Within ωB97X-D3(BJ), the protolysis CrO₂Cl₂ + (CH₃)₂NNH₂ → CrO₂(CH₃N(CH₃)NH)Cl + HCl (gas phase) is found to have a reacting Cr-Cl bond length in reactant 1 of 2.11 Å, a MBO(Cr–Cl) for the reacting bond in the first reactant of 1.05, a Cr Hirshfeld charge (first reactant) of 0.70 e, a R_H–N (reacting bond in reactant 2) of 1.01 Å and a Mayer bond order in reactant 2 of the H–N bond involved in the reaction of 0.99.